First-principles data

LAK on r²SCAN geometries predicts that a Ga atom (bonded to 4 O at 1.82 to 1.87 Å) (the higher in coupling of 2 such) in amorphous InGaZnO4 of low density (5.53 g/cm³) (defect-free, quenched sample 2) (remark: such values missed their lab check; a learned potential made the glass) has a ⁷¹Ga quadrupolar coupling constant C_Q of -12.2 MHz.